Q: What does the study of a defect (r²SCAN, against HSE06's band edges) give for interstitial H in SrZn2As2 in P-3m1?
A: The defect formation energy at mid-gap under the most favorable growth conditions is 1.55 eV.

Task: estimate the the study of a defect (r²SCAN, against HSE06's band edges) result for a hydrogen interstitial in AgSbP14 in Pnma, no. 62.
Answer: defect formation energy at mid-gap under the most favorable growth conditions 1.14 eV and formation energy of interstitial H⁺ with the Fermi level at the valence band maximum 0.22 eV